Computed values

amorphous SiO₂ with 4.1 OH per 100 Å² of surface, reaction C6H4N3* + H2O → benzotriazole + OH* at a full inhibitor layer of benzotriazole (bound by benzotriazole + OH* → C6H4N3* + H2O; 2.1 per nm²), 1.45 nm² periodic slab, gas held at 10 Pa / transition-state theory on rev-vdW-DF2//r2SCAN+rVV10 (remark: r2SCAN+rVV10 missed its lab check on layers' densities and losses; one patch of a glass that a learned potential made; the slab has a lower form) / Arrhenius activation energy of the gaseous product's desorption step, 250 °C 0.58 eV / log10 of the rate coefficient for desorption of the gaseous product in s⁻¹ at 250 °C 11.2
β-Si3N4(0001) with 6.0 OH and 6.0 NH per nm², reaction O-H* + Ru(EtCp)2 → O-Ru(EtCp)* + EtCpH (Ru(EtCp)2 = bis(ethylcyclopentadienyl)ruthenium) at a full inhibitor layer of (dimethylamino)trimethylsilane (bound by SiMe3(NMe2) + H* → SiC3H9* + C2H7N; 2.0 per nm²), less one molecule per cell,, 1.50 nm² cell, gas at 10 Pa / transition-state theory on r2SCAN+rVV10 (remark: not checked against measurements; the slab has a lower form; with estimated vibrations) / Arrhenius activation energy of the gaseous product's desorption step, 250 °C 1.58 eV / log10 of the pre-exponential of the product desorption step in s⁻¹ at 250 °C 19.7 / log10 of the rate coefficient for desorption of the gaseous product in s⁻¹ at 250 °C 4.4